Compound & Method & Ideal work of separation [J/m2] & d$_{min}$ (film–substrate) [Å] & Interfacial dipole [eV] \\
\hline
BeTe(110) deposited on Ca$_{4}$Bi$_{2}$O(001) & r2SCAN+rVV10 & 0.254 & 3.39 & -0.174 \\